Relaxed structures from a DFT study of the ligand transfer F* + AlCl(CH3)2 → Cl* + AlF(CH3)2, which hands Cl to a top Al atom (originally bonded to 5 F) on α-AlF3(11-20)

They can include metastable forms and reference structures, such as a clean host or a free molecule. Learned potentials proposed many of the starting structures, and made any amorphous part.

A slab (Al33C2ClF96H6), relaxed in r2SCAN+rVV10 with the first 20 atoms held:
138
Lattice="11.8504 0 0 4.3882 11.694 0 0 0 27.5" pbc="T T F"
F 0.965 1.328 6.005
F 8.915 1.521 6.021
F 5.028 4.251 6.004
F 12.96 4.435 6.013
F 9.062 7.156 6.022
F 5.164 7.356 6.008
F 13.143 10.1 6.006
F 9.213 10.267 6
F 6.961 2.878 6.901
F 11.018 5.801 6.902
F 15.077 8.724 6.902
F 7.287 11.648 6.902
Al 1.901 1.391 7.354
Al 7.961 1.445 7.357
Al 5.964 4.315 7.354
Al 12.016 4.366 7.356
Al 10.017 7.234 7.358
Al 4.225 7.288 7.354
Al 8.283 10.21 7.353
Al 14.081 10.161 7.354
F 12.882 2.877 7.973
F 5.094 5.801 7.971
F 9.153 8.725 7.974
F 13.211 11.648 7.974
F 6.497 0.77 8.141
F 3.366 2.069 8.127
F 10.55 3.685 8.131
F 7.424 4.989 8.147
F 2.76 6.609 8.124
F 11.481 7.915 8.13
F 6.82 9.53 8.129
F 15.544 10.84 8.127
F 13.491 9.268 8.748
F 1.311 0.501 8.756
F 8.538 2.332 8.766
F 5.375 3.423 8.756
F 12.602 5.256 8.758
F 9.44 6.344 8.763
F 4.812 8.176 8.759
F 8.871 11.103 8.756
F 10.85 1.416 9.238
F 3.065 4.34 9.23
F 7.126 7.259 9.242
F 11.177 10.191 9.228
Al 3.949 2.852 9.663
Al 9.963 2.903 9.67
Al 8.02 5.778 9.681
Al 14.029 5.83 9.661
Al 6.236 8.749 9.665
Al 12.068 8.7 9.659
Al 16.125 11.618 9.663
Al 10.293 11.676 9.67
F 4.922 1.416 10.124
F 8.993 4.338 10.135
F 13.051 7.265 10.118
F 5.258 10.185 10.119
F 7.295 0.604 10.609
F 2.538 2.226 10.566
F 11.373 3.537 10.566
F 6.619 5.145 10.598
F 3.588 6.45 10.567
F 10.672 8.091 10.589
F 7.642 9.375 10.574
F 14.72 11.001 10.575
F 13.415 4.986 11.147
F 12.69 9.551 11.122
F 0.506 0.76 11.15
F 9.333 2.063 11.161
F 4.577 3.688 11.152
F 8.661 6.622 11.154
F 5.621 7.91 11.154
F 9.667 10.841 11.16
F 11.058 5.833 11.609
F 15.1 8.732 11.568
F 7.278 11.644 11.6
F 6.945 2.862 11.653
Al 11.999 4.372 12.048
Al 1.912 1.387 12.05
Al 7.938 1.431 12.093
Al 5.976 4.316 12.076
Al 4.203 7.295 12.053
Al 10.071 7.26 12.086
Al 14.093 10.142 12.052
Al 8.256 10.21 12.06
F 12.872 2.873 12.481
F 5.083 5.806 12.493
F 9.146 8.732 12.504
F 13.21 11.633 12.504
F 10.56 3.803 12.94
F 3.335 1.967 12.953
F 7.385 4.887 13.009
F 2.764 6.737 12.955
F 11.448 7.869 13.04
F 6.837 9.637 12.98
F 15.505 10.728 12.983
F 6.546 0.843 13.062
F 13.503 9.302 13.511
F 1.337 0.605 13.591
F 8.537 2.22 13.62
F 5.376 3.549 13.611
F 12.574 5.128 13.591
F 9.456 6.416 13.561
F 4.787 8.068 13.594
F 8.829 11 13.599
F 10.857 1.42 13.74
F 3.046 4.347 13.696
F 7.131 7.268 13.787
F 11.177 10.19 13.938
Al 2.189 5.82 14.342
Al 3.896 2.877 14.35
Al 10.013 2.919 14.357
Al 8.014 5.782 14.391
Al 6.241 8.748 14.381
Al 16.11 11.63 14.369
Al 10.242 11.677 14.437
Al 12.098 8.727 14.512
F 4.88 1.451 14.82
F 9.003 4.332 14.835
F 5.238 10.185 14.822
F 13.008 7.196 14.851
F 2.945 2.84 15.692
F 10.99 3.008 15.678
F 3.178 5.892 15.659
F 7.137 5.746 15.781
F 7.128 8.819 15.763
F 15.228 11.632 15.758
Cl 10.383 8.124 15.92
F 10.916 11.651 15.937
F 12.785 9.498 15.967
H 13.513 6.867 17.459
Al 11.975 8.952 17.527
C 12.946 7.424 18.205
H 10.178 10.591 18.324
H 11.772 11.297 18.474
C 11.211 10.367 18.593
H 12.267 6.719 18.695
H 13.658 7.748 18.971
H 11.234 10.097 19.652

A slab (Al33C2ClF96H6), relaxed in r2SCAN+rVV10 with the first 20 atoms held:
138
Lattice="11.8504 0 0 4.3882 11.694 0 0 0 27.5" pbc="T T F"
F 0.965 1.328 6.005
F 8.915 1.521 6.021
F 5.028 4.251 6.004
F 12.96 4.435 6.013
F 9.062 7.156 6.022
F 5.164 7.356 6.008
F 13.143 10.1 6.006
F 9.213 10.267 6
F 6.961 2.878 6.901
F 11.018 5.801 6.902
F 15.077 8.724 6.902
F 7.287 11.648 6.902
Al 1.901 1.391 7.354
Al 7.961 1.445 7.357
Al 5.964 4.315 7.354
Al 12.016 4.366 7.356
Al 10.017 7.234 7.358
Al 4.225 7.288 7.354
Al 8.283 10.21 7.353
Al 14.081 10.161 7.354
F 12.883 2.877 7.973
F 5.094 5.801 7.971
F 9.153 8.725 7.973
F 13.212 11.648 7.974
F 6.497 0.77 8.142
F 3.367 2.07 8.125
F 10.549 3.685 8.131
F 7.424 4.989 8.147
F 2.76 6.609 8.123
F 11.481 7.915 8.131
F 6.82 9.53 8.13
F 15.543 10.839 8.13
F 13.492 9.268 8.749
F 1.311 0.501 8.756
F 8.538 2.332 8.766
F 5.376 3.423 8.756
F 12.602 5.256 8.758
F 9.439 6.344 8.762
F 4.812 8.176 8.759
F 8.872 11.102 8.756
F 10.85 1.416 9.241
F 3.066 4.341 9.229
F 7.124 7.259 9.243
F 11.179 10.192 9.229
Al 3.95 2.852 9.661
Al 9.963 2.903 9.67
Al 8.02 5.777 9.681
Al 14.029 5.831 9.659
Al 6.236 8.749 9.666
Al 12.069 8.701 9.66
Al 16.125 11.618 9.664
Al 10.293 11.676 9.671
F 4.922 1.416 10.125
F 8.992 4.338 10.135
F 13.051 7.265 10.118
F 5.258 10.185 10.121
F 7.294 0.606 10.609
F 2.538 2.226 10.563
F 11.374 3.538 10.564
F 6.618 5.147 10.599
F 3.588 6.453 10.565
F 10.672 8.092 10.589
F 7.641 9.375 10.577
F 14.723 11.003 10.583
F 13.417 4.985 11.145
F 12.692 9.55 11.125
F 0.508 0.759 11.152
F 9.334 2.065 11.162
F 4.575 3.689 11.151
F 8.661 6.621 11.153
F 5.62 7.91 11.154
F 9.667 10.842 11.162
F 11.059 5.835 11.606
F 15.102 8.737 11.574
F 7.281 11.644 11.602
F 6.944 2.863 11.653
Al 1.914 1.389 12.048
Al 12 4.373 12.046
Al 7.938 1.433 12.092
Al 5.973 4.316 12.076
Al 4.2 7.295 12.052
Al 10.069 7.259 12.083
Al 14.093 10.144 12.059
Al 8.257 10.209 12.062
F 12.872 2.873 12.478
F 5.078 5.805 12.493
F 9.146 8.731 12.506
F 13.206 11.634 12.508
F 3.338 1.97 12.948
F 10.558 3.805 12.933
F 2.755 6.739 12.947
F 7.381 4.885 13.009
F 11.447 7.869 13.038
F 6.838 9.637 12.983
F 15.496 10.732 13.001
F 6.543 0.847 13.06
F 13.499 9.302 13.519
F 1.344 0.609 13.591
F 8.538 2.221 13.619
F 5.372 3.548 13.612
F 12.574 5.128 13.589
F 9.453 6.412 13.557
F 4.782 8.066 13.594
F 8.833 10.998 13.601
F 10.856 1.422 13.739
F 3.041 4.346 13.699
F 7.129 7.267 13.785
F 11.18 10.192 13.942
Al 2.19 5.824 14.34
Al 3.893 2.877 14.351
Al 10.016 2.922 14.353
Al 8.012 5.781 14.39
Al 6.236 8.745 14.38
Al 16.122 11.641 14.376
Al 10.244 11.682 14.436
Al 12.09 8.723 14.511
F 4.875 1.449 14.822
F 9.003 4.331 14.835
F 5.237 10.185 14.82
F 12.996 7.189 14.855
F 3.211 5.923 15.631
F 2.939 2.839 15.692
F 11.006 3.029 15.663
F 7.133 5.741 15.779
F 7.112 8.805 15.77
F 15.286 11.681 15.791
Cl 10.356 8.129 15.901
F 10.939 11.674 15.927
F 12.776 9.464 15.985
Al 11.985 8.833 17.525
H 13.886 7.096 17.556
H 12.343 6.33 17.894
C 12.932 7.234 18.072
H 11.109 11.146 18.215
C 11.238 10.175 18.69
H 13.145 7.262 19.144
H 10.258 9.855 19.056
H 11.875 10.305 19.569

A slab (Al33C2ClF96H6), relaxed in r2SCAN+rVV10 with the first 20 atoms held:
138
Lattice="11.8504 0 0 4.3882 11.694 0 0 0 27.5" pbc="T T F"
F 0.965 1.328 6.005
F 8.915 1.521 6.021
F 5.028 4.251 6.004
F 12.96 4.435 6.013
F 9.062 7.156 6.022
F 5.164 7.356 6.008
F 13.143 10.1 6.006
F 9.213 10.267 6
F 6.961 2.878 6.901
F 11.018 5.801 6.902
F 15.077 8.724 6.902
F 7.287 11.648 6.902
Al 1.901 1.391 7.354
Al 7.961 1.445 7.357
Al 5.964 4.315 7.354
Al 12.016 4.366 7.356
Al 10.017 7.234 7.358
Al 4.225 7.288 7.354
Al 8.283 10.21 7.353
Al 14.081 10.161 7.354
F 12.883 2.877 7.973
F 5.095 5.802 7.973
F 9.154 8.725 7.973
F 13.211 11.648 7.974
F 6.493 0.762 8.122
F 3.36 2.059 8.149
F 10.553 3.689 8.133
F 7.43 5.001 8.12
F 2.763 6.606 8.13
F 11.484 7.913 8.124
F 6.823 9.539 8.149
F 15.546 10.845 8.132
F 1.321 0.503 8.762
F 8.546 2.332 8.762
F 5.374 3.422 8.755
F 12.601 5.257 8.752
F 9.439 6.349 8.764
F 4.808 8.18 8.759
F 13.491 9.269 8.754
F 8.871 11.103 8.754
F 10.863 1.421 9.244
F 3.063 4.329 9.231
F 7.124 7.274 9.243
F 11.177 10.18 9.226
Al 3.954 2.848 9.673
Al 9.971 2.911 9.667
Al 8.01 5.781 9.659
Al 14.027 5.822 9.662
Al 6.222 8.75 9.683
Al 12.067 8.692 9.66
Al 16.138 11.629 9.673
Al 10.297 11.67 9.659
F 4.94 1.414 10.124
F 8.983 4.342 10.121
F 13.047 7.26 10.119
F 5.251 10.19 10.134
F 6.593 5.155 10.547
F 7.326 0.596 10.554
F 2.576 2.23 10.636
F 11.369 3.526 10.589
F 3.578 6.43 10.582
F 10.661 8.072 10.572
F 7.617 9.392 10.604
F 14.725 10.992 10.561
F 13.399 4.973 11.126
F 12.683 9.541 11.142
F 9.667 10.835 11.149
F 0.541 0.77 11.166
F 9.353 2.074 11.152
F 4.578 3.687 11.157
F 8.624 6.617 11.15
F 5.58 7.908 11.162
F 6.969 2.877 11.561
F 10.992 5.79 11.58
F 15.04 8.688 11.616
F 7.315 11.68 11.689
Al 7.94 1.443 12.035
Al 6.001 4.315 12.031
Al 14.099 10.157 12.04
Al 1.927 1.412 12.121
Al 11.998 4.385 12.065
Al 10.041 7.229 12.058
Al 4.169 7.253 12.087
Al 8.271 10.21 12.081
F 12.879 2.896 12.517
F 5.112 5.787 12.498
F 9.158 8.717 12.49
F 13.224 11.659 12.473
F 6.51 0.867 12.928
F 7.44 4.89 12.916
F 15.543 10.728 12.924
F 10.592 3.801 13.014
F 2.791 6.625 13.014
F 11.476 7.789 12.963
F 6.858 9.642 13.018
F 3.29 2.013 13.137
F 12.595 5.222 13.524
F 1.305 0.621 13.639
F 8.495 2.236 13.578
F 5.458 3.517 13.569
F 9.452 6.452 13.597
F 4.774 8.072 13.59
F 13.528 9.418 13.585
F 8.877 10.954 13.621
F 10.83 1.41 13.749
F 11.203 10.179 13.675
F 7.136 7.276 13.76
F 3.073 4.327 13.988
Al 7.974 5.765 14.345
Al 12.066 8.719 14.339
Al 10.362 11.645 14.335
Al 9.949 2.89 14.378
Al 6.215 8.733 14.383
Al 16.065 11.603 14.354
Al 4.079 2.884 14.473
Al 13.999 5.807 14.519
F 4.966 1.349 14.811
F 8.98 4.35 14.829
F 13.116 7.361 14.822
F 5.237 10.191 14.824
F 3.542 6.375 15.501
F 6.962 0.014 15.649
F 6.944 5.622 15.627
F 11.086 8.658 15.663
F 15.083 11.478 15.668
F 10.769 2.836 15.801
F 7.002 8.689 15.826
F 3.753 3.105 16.067
Cl 13.184 4.96 16.455
Al 3.118 6.251 17.312
H 14.845 8.801 17.333
H 13.22 8.135 17.466
H 5.33 5.071 17.642
C 14.256 7.993 17.783
C 4.429 5.192 18.25
H 4.067 4.19 18.482
H 14.285 8.161 18.862
H 4.726 5.672 19.186

A slab (Al32ClF95), relaxed in r2SCAN+rVV10 with the first 20 atoms held:
128
Lattice="11.8504 0 0 4.3882 11.694 0 0 0 27.5" pbc="T T F"
F 0.965 1.328 6.005
F 8.915 1.521 6.021
F 5.028 4.251 6.004
F 12.96 4.435 6.013
F 9.062 7.156 6.022
F 5.164 7.356 6.008
F 13.143 10.1 6.006
F 9.213 10.267 6
F 6.961 2.878 6.901
F 11.018 5.801 6.902
F 15.077 8.724 6.902
F 7.287 11.648 6.902
Al 1.901 1.391 7.354
Al 7.961 1.445 7.357
Al 5.964 4.315 7.354
Al 12.016 4.366 7.356
Al 10.017 7.234 7.358
Al 4.225 7.288 7.354
Al 8.283 10.21 7.353
Al 14.081 10.161 7.354
F 12.882 2.877 7.973
F 5.094 5.802 7.972
F 9.154 8.725 7.973
F 13.212 11.648 7.973
F 6.496 0.765 8.132
F 3.366 2.07 8.126
F 10.552 3.688 8.134
F 7.426 4.99 8.134
F 2.76 6.609 8.125
F 11.483 7.916 8.129
F 6.82 9.532 8.128
F 15.544 10.839 8.13
F 1.313 0.5 8.756
F 8.543 2.332 8.764
F 5.374 3.424 8.755
F 12.602 5.256 8.758
F 9.436 6.346 8.764
F 4.812 8.179 8.756
F 13.492 9.271 8.757
F 8.875 11.102 8.754
F 10.853 1.416 9.238
F 3.064 4.34 9.232
F 7.123 7.26 9.235
F 11.184 10.188 9.238
Al 3.949 2.851 9.662
Al 9.969 2.906 9.67
Al 8.009 5.772 9.669
Al 14.028 5.83 9.662
Al 12.068 8.697 9.665
Al 6.237 8.751 9.663
Al 16.128 11.62 9.665
Al 10.297 11.677 9.666
F 4.927 1.416 10.121
F 8.99 4.339 10.129
F 13.049 7.264 10.122
F 5.258 10.186 10.121
F 7.31 0.609 10.584
F 2.54 2.224 10.566
F 11.377 3.53 10.578
F 6.606 5.147 10.583
F 3.587 6.457 10.566
F 10.661 8.072 10.574
F 7.646 9.373 10.571
F 14.721 10.998 10.577
F 5.616 7.913 11.148
F 0.511 0.763 11.152
F 9.344 2.069 11.158
F 4.573 3.687 11.151
F 13.41 4.992 11.15
F 8.63 6.609 11.157
F 12.691 9.534 11.154
F 9.672 10.84 11.153
F 6.956 2.877 11.619
F 11.022 5.802 11.604
F 15.078 8.729 11.598
F 7.283 11.642 11.596
Al 1.921 1.387 12.055
Al 7.939 1.444 12.07
Al 5.974 4.312 12.069
Al 12.006 4.371 12.064
Al 10.039 7.234 12.061
Al 4.206 7.293 12.054
Al 8.264 10.211 12.059
Al 14.098 10.159 12.063
F 12.889 2.878 12.491
F 5.086 5.802 12.49
F 9.154 8.725 12.492
F 13.212 11.647 12.496
F 3.356 1.955 12.949
F 6.521 0.869 12.991
F 10.58 3.799 12.97
F 7.391 4.883 12.992
F 2.774 6.717 12.951
F 11.465 7.808 12.966
F 6.842 9.635 12.968
F 15.518 10.735 12.978
F 1.344 0.605 13.592
F 8.53 2.223 13.604
F 5.38 3.531 13.602
F 12.592 5.156 13.599
F 9.455 6.455 13.598
F 4.789 8.083 13.58
F 13.512 9.374 13.598
F 8.844 10.997 13.594
F 3.046 4.331 13.742
F 10.861 1.419 13.753
F 7.113 7.254 13.762
F 11.181 10.186 13.763
Al 3.915 2.84 14.364
Al 9.997 2.907 14.371
Al 2.218 5.833 14.371
Al 7.997 5.778 14.385
Al 6.25 8.747 14.372
Al 12.046 8.695 14.37
Al 16.121 11.628 14.374
Al 10.301 11.668 14.382
F 4.924 1.419 14.831
F 8.992 4.335 14.828
F 13.053 7.258 14.824
F 5.254 10.183 14.825
F 2.918 2.723 15.668
F 10.947 2.985 15.711
F 11.1 8.602 15.711
F 7.2 8.827 15.712
F 15.205 11.589 15.738
F 6.811 0.007 15.758
F 7.107 5.741 15.764
Cl 3.497 5.97 16.036

A slab (Al33C2ClF96H6), relaxed in r2SCAN+rVV10 with the first 20 atoms held:
138
Lattice="11.8504 0 0 4.3882 11.694 0 0 0 27.5" pbc="T T F"
F 0.965 1.328 6.005
F 8.915 1.521 6.021
F 5.028 4.251 6.004
F 12.96 4.435 6.013
F 9.062 7.156 6.022
F 5.164 7.356 6.008
F 13.143 10.1 6.006
F 9.213 10.267 6
F 6.961 2.878 6.901
F 11.018 5.801 6.902
F 15.077 8.724 6.902
F 7.287 11.648 6.902
Al 1.901 1.391 7.354
Al 7.961 1.445 7.357
Al 5.964 4.315 7.354
Al 12.016 4.366 7.356
Al 10.017 7.234 7.358
Al 4.225 7.288 7.354
Al 8.283 10.21 7.353
Al 14.081 10.161 7.354
F 12.884 2.878 7.974
F 5.096 5.801 7.972
F 9.154 8.725 7.972
F 13.21 11.648 7.973
F 6.495 0.766 8.134
F 3.364 2.064 8.143
F 10.553 3.692 8.142
F 7.43 4.996 8.126
F 2.764 6.611 8.132
F 11.481 7.917 8.138
F 6.822 9.536 8.144
F 15.542 10.837 8.127
F 1.305 0.496 8.746
F 12.609 5.259 8.748
F 8.535 2.335 8.767
F 5.385 3.423 8.761
F 9.443 6.348 8.766
F 4.806 8.18 8.755
F 13.497 9.271 8.759
F 8.876 11.102 8.755
F 10.835 1.412 9.223
F 3.084 4.342 9.228
F 7.122 7.266 9.235
F 11.191 10.19 9.238
Al 3.96 2.854 9.667
Al 9.964 2.904 9.672
Al 8.016 5.783 9.661
Al 14.03 5.827 9.663
Al 6.22 8.744 9.68
Al 12.079 8.702 9.675
Al 16.117 11.618 9.659
Al 10.298 11.672 9.665
F 4.935 1.417 10.125
F 8.982 4.34 10.128
F 13.045 7.259 10.126
F 5.252 10.189 10.128
F 7.307 0.609 10.588
F 2.566 2.248 10.607
F 11.361 3.515 10.599
F 6.602 5.158 10.559
F 3.567 6.443 10.598
F 10.668 8.085 10.584
F 7.631 9.367 10.586
F 14.724 10.996 10.59
F 0.51 0.798 11.104
F 13.404 4.954 11.109
F 5.579 7.897 11.15
F 9.346 2.065 11.164
F 4.589 3.679 11.17
F 8.63 6.622 11.153
F 12.698 9.544 11.163
F 9.677 10.832 11.153
F 6.976 2.89 11.614
F 10.994 5.794 11.584
F 15.046 8.708 11.624
F 7.324 11.67 11.576
Al 1.906 1.374 12.046
Al 6.004 4.34 12.04
Al 7.937 1.438 12.066
Al 12.009 4.381 12.062
Al 10.047 7.241 12.059
Al 4.164 7.275 12.106
Al 8.259 10.212 12.056
Al 14.112 10.161 12.096
F 12.885 2.87 12.513
F 5.088 5.792 12.503
F 9.155 8.731 12.495
F 13.202 11.648 12.511
F 6.512 0.876 13.002
F 10.607 3.818 13.037
F 7.394 4.937 12.976
F 2.785 6.646 13.04
F 11.475 7.79 12.987
F 6.835 9.674 12.98
F 15.512 10.768 13
F 3.295 1.926 13.081
F 1.298 0.486 13.464
F 12.626 5.231 13.487
F 8.51 2.225 13.602
F 5.465 3.52 13.592
F 9.449 6.489 13.601
F 4.782 8.157 13.553
F 13.522 9.341 13.613
F 8.857 10.991 13.597
F 7.075 7.284 13.764
F 11.212 10.174 13.768
F 10.88 1.484 13.858
F 3.055 4.238 13.866
Al 4.05 2.857 14.358
Al 9.93 2.935 14.4
Al 7.986 5.843 14.379
Al 12.076 8.661 14.394
Al 6.228 8.785 14.382
Al 10.326 11.621 14.372
Al 2.187 5.767 14.549
Al 16.097 11.645 14.464
F 8.933 4.37 14.791
F 4.911 1.39 14.851
F 13.05 7.234 14.926
F 5.242 10.206 14.909
H 0.846 1.833 15.156
F 14.884 11.354 15.56
F 11.1 8.624 15.719
F 7.25 8.901 15.672
F 6.767 0.002 15.787
F 13.27 4.614 15.781
F 7.221 5.864 15.832
Cl 3.892 6.254 15.806
F 10.634 2.967 15.896
F 3.504 3.045 15.996
H 1.905 0.747 16.151
C 1.133 1.52 16.162
H 12.113 1.22 16.743
Al 1.859 3.235 16.841
C 2.034 3.809 18.663
H 2.649 4.708 18.738
H 12.912 4.044 19.103
H 2.492 3.042 19.291

A slab (Al33C2ClF96H6), relaxed in r2SCAN+rVV10 with the first 20 atoms held:
138
Lattice="11.8504 0 0 4.3882 11.694 0 0 0 27.5" pbc="T T F"
F 0.965 1.328 6.005
F 8.915 1.521 6.021
F 5.028 4.251 6.004
F 12.96 4.435 6.013
F 9.062 7.156 6.022
F 5.164 7.356 6.008
F 13.143 10.1 6.006
F 9.213 10.267 6
F 6.961 2.878 6.901
F 11.018 5.801 6.902
F 15.077 8.724 6.902
F 7.287 11.648 6.902
Al 1.901 1.391 7.354
Al 7.961 1.445 7.357
Al 5.964 4.315 7.354
Al 12.016 4.366 7.356
Al 10.017 7.234 7.358
Al 4.225 7.288 7.354
Al 8.283 10.21 7.353
Al 14.081 10.161 7.354
F 12.883 2.877 7.974
F 5.095 5.801 7.972
F 9.154 8.725 7.973
F 13.212 11.648 7.974
F 6.494 0.765 8.127
F 3.364 2.064 8.14
F 10.551 3.687 8.128
F 7.426 4.994 8.132
F 2.763 6.61 8.13
F 11.484 7.916 8.125
F 6.823 9.535 8.145
F 15.546 10.841 8.129
F 1.317 0.501 8.76
F 8.543 2.333 8.763
F 5.378 3.424 8.758
F 12.604 5.259 8.75
F 9.436 6.349 8.765
F 4.808 8.18 8.757
F 13.492 9.27 8.756
F 8.874 11.103 8.754
F 10.855 1.415 9.238
F 3.071 4.337 9.228
F 7.12 7.265 9.243
F 11.182 10.187 9.23
Al 3.955 2.852 9.67
Al 9.971 2.908 9.664
Al 8.009 5.776 9.668
Al 14.029 5.826 9.66
Al 6.225 8.746 9.68
Al 12.067 8.696 9.661
Al 16.133 11.623 9.667
Al 10.298 11.675 9.663
F 4.935 1.416 10.125
F 8.989 4.341 10.124
F 13.045 7.262 10.118
F 5.254 10.188 10.13
F 7.319 0.607 10.569
F 2.562 2.228 10.603
F 11.378 3.524 10.573
F 6.605 5.15 10.579
F 3.573 6.437 10.592
F 10.657 8.078 10.569
F 7.627 9.38 10.596
F 14.725 10.988 10.566
F 13.408 4.974 11.121
F 12.683 9.54 11.148
F 0.525 0.768 11.158
F 9.352 2.072 11.152
F 4.579 3.685 11.162
F 8.623 6.615 11.157
F 5.582 7.905 11.154
F 9.669 10.837 11.151
F 6.968 2.882 11.605
F 10.997 5.796 11.565
F 15.039 8.693 11.614
F 7.3 11.663 11.648
Al 12.003 4.384 12.048
Al 14.098 10.154 12.05
Al 1.921 1.402 12.086
Al 7.947 1.444 12.053
Al 5.989 4.315 12.063
Al 10.043 7.231 12.053
Al 4.174 7.266 12.089
Al 8.269 10.21 12.074
F 12.888 2.893 12.502
F 5.1 5.794 12.506
F 9.161 8.72 12.494
F 13.225 11.653 12.481
F 15.536 10.724 12.943
F 6.524 0.864 12.955
F 10.59 3.8 12.978
F 7.408 4.888 12.986
F 2.798 6.657 13.045
F 11.481 7.789 12.956
F 6.86 9.637 13.006
F 3.316 1.988 13.052
F 12.591 5.225 13.506
F 1.326 0.613 13.615
F 8.523 2.226 13.594
F 5.413 3.527 13.602
F 9.461 6.457 13.595
F 4.791 8.106 13.567
F 13.522 9.398 13.594
F 8.867 10.979 13.609
F 10.854 1.413 13.728
F 11.197 10.178 13.697
F 7.116 7.256 13.794
F 3.067 4.337 13.938
Al 12.056 8.706 14.343
Al 3.997 2.845 14.432
Al 9.992 2.895 14.364
Al 8.01 5.776 14.385
Al 6.233 8.745 14.392
Al 10.346 11.647 14.352
Al 16.09 11.614 14.354
Al 13.992 5.796 14.514
F 4.978 1.383 14.819
F 9.013 4.338 14.824
F 5.242 10.195 14.832
F 13.085 7.328 14.852
F 10.882 2.894 15.747
F 11.076 8.64 15.667
F 15.128 11.545 15.687
F 11.291 11.68 15.698
F 7.128 5.707 15.772
F 7.114 8.788 15.78
F 3.298 2.852 15.92
Cl 3.843 6.393 15.939
F 13.29 5.021 15.958
Al 2.243 5.539 17.53
H 12.599 7.659 17.496
C 13.131 7.059 18.236
H 4.004 3.835 18.28
H 2.388 3.19 18.467
C 2.987 4.098 18.573
H 13.811 7.726 18.775
H 12.39 6.723 18.968
H 2.999 4.367 19.632

A slab (Al32ClF95), relaxed in r2SCAN+rVV10 with the first 20 atoms held:
128
Lattice="11.8504 0 0 4.3882 11.694 0 0 0 27.5" pbc="T T F"
F 0.965 1.328 6.005
F 8.915 1.521 6.021
F 5.028 4.251 6.004
F 12.96 4.435 6.013
F 9.062 7.156 6.022
F 5.164 7.356 6.008
F 13.143 10.1 6.006
F 9.213 10.267 6
F 6.961 2.878 6.901
F 11.018 5.801 6.902
F 15.077 8.724 6.902
F 7.287 11.648 6.902
Al 1.901 1.391 7.354
Al 7.961 1.445 7.357
Al 5.964 4.315 7.354
Al 12.016 4.366 7.356
Al 10.017 7.234 7.358
Al 4.225 7.288 7.354
Al 8.283 10.21 7.353
Al 14.081 10.161 7.354
F 12.882 2.877 7.973
F 5.094 5.802 7.972
F 9.154 8.725 7.973
F 13.212 11.648 7.974
F 6.496 0.765 8.132
F 3.366 2.07 8.125
F 10.551 3.689 8.133
F 7.426 4.99 8.135
F 2.76 6.609 8.125
F 11.482 7.915 8.131
F 6.82 9.532 8.129
F 15.545 10.84 8.127
F 1.314 0.5 8.756
F 8.543 2.333 8.763
F 5.374 3.424 8.755
F 12.602 5.256 8.758
F 9.436 6.346 8.764
F 4.812 8.179 8.756
F 13.491 9.271 8.756
F 8.875 11.102 8.754
F 10.854 1.417 9.236
F 3.063 4.339 9.231
F 7.124 7.261 9.236
F 11.182 10.187 9.239
Al 3.949 2.851 9.662
Al 9.97 2.907 9.669
Al 8.01 5.773 9.67
Al 14.029 5.829 9.662
Al 12.068 8.696 9.666
Al 6.237 8.751 9.664
Al 16.127 11.621 9.663
Al 10.296 11.677 9.667
F 4.926 1.416 10.12
F 8.99 4.34 10.128
F 13.05 7.263 10.121
F 5.257 10.186 10.121
F 7.311 0.608 10.582
F 2.539 2.223 10.565
F 11.377 3.532 10.576
F 6.606 5.148 10.583
F 3.589 6.454 10.564
F 10.662 8.072 10.579
F 7.644 9.374 10.575
F 14.718 10.997 10.57
F 4.572 3.688 11.15
F 13.41 4.992 11.15
F 5.615 7.914 11.149
F 0.509 0.764 11.15
F 9.345 2.069 11.156
F 8.633 6.61 11.158
F 12.691 9.534 11.153
F 9.669 10.841 11.154
F 6.957 2.877 11.616
F 11.024 5.805 11.609
F 15.077 8.726 11.593
F 7.278 11.639 11.597
Al 1.919 1.386 12.054
Al 7.94 1.444 12.069
Al 5.975 4.311 12.068
Al 12.006 4.37 12.063
Al 10.04 7.236 12.066
Al 4.205 7.292 12.053
Al 8.263 10.212 12.062
Al 14.1 10.159 12.058
F 12.889 2.877 12.489
F 5.088 5.802 12.489
F 9.153 8.725 12.495
F 13.214 11.648 12.493
F 3.357 1.95 12.945
F 2.775 6.714 12.95
F 6.521 0.87 12.988
F 10.578 3.8 12.967
F 7.393 4.881 12.991
F 11.462 7.812 12.978
F 6.845 9.634 12.976
F 15.526 10.733 12.96
F 1.339 0.604 13.592
F 8.53 2.224 13.604
F 5.381 3.531 13.6
F 12.592 5.152 13.6
F 9.451 6.456 13.6
F 4.784 8.084 13.579
F 13.519 9.377 13.596
F 8.846 11 13.596
F 10.862 1.422 13.74
F 3.048 4.328 13.734
F 7.109 7.253 13.767
F 11.182 10.187 13.763
Al 3.914 2.839 14.359
Al 9.999 2.906 14.368
Al 2.217 5.828 14.37
Al 7.994 5.775 14.385
Al 6.242 8.746 14.376
Al 12.058 8.703 14.376
Al 16.11 11.625 14.363
Al 10.305 11.671 14.381
F 4.929 1.424 14.831
F 8.997 4.336 14.829
F 13.057 7.256 14.819
F 5.25 10.188 14.825
F 2.904 2.712 15.652
F 10.954 2.974 15.705
F 11.144 8.634 15.739
F 7.17 8.808 15.731
F 15.149 11.56 15.696
F 6.818 0.016 15.753
F 7.094 5.723 15.759
Cl 3.492 5.947 16.037
